According to r²SCAN molecular dynamics, the N PKA in boron nitride (BN) (hexagonal BN structure, atom with 3 B neighbours, 192 atoms at 0 K, lattice from r2SCAN+rVV10, recoil direction [0.16 -1 0.84 0.47] (60° from a bond), passing 1.0 Å from the N atom 4.2 Å along the path, one run with a 24.8 eV recoil) has a distance of the struck atom from its site (at 27.23 fs) of 2.90 Å, a distance of the struck atom from its site (at 39.53 fs) of 3.38 Å, a distance of the struck atom from its site (at 60.14 fs) of 4.00 Å, a distance of the struck atom from its site (at 86.36 fs) of 3.92 Å and a distance of the struck atom from its site (at 132.57 fs) of 3.71 Å.
According to r²SCAN molecular dynamics, the C PKA in silicon carbide (SiC) (F$\bar{4}$3m) (single 35.7 eV recoil along [-0.2 -1 -0.57] in a 184-atom cell at 0 K, 4-fold Si coordination, launched 29° from the vector to a bonded neighbour, initial line of flight passing 0.9 Å from the Si atom 1.6 Å ahead) has a distance of the struck atom from its site (at 24.54 fs) of 2.32 Å, a distance of the struck atom from its site (at 36.86 fs) of 2.45 Å, a distance of the struck atom from its site (at 56.19 fs) of 2.59 Å, a distance of the struck atom from its site (at 80.79 fs) of 2.50 Å, a distance of the struck atom from its site (at 121.63 fs) of 1.87 Å and a distance of the struck atom from its site (at 181.05 fs) of 2.04 Å.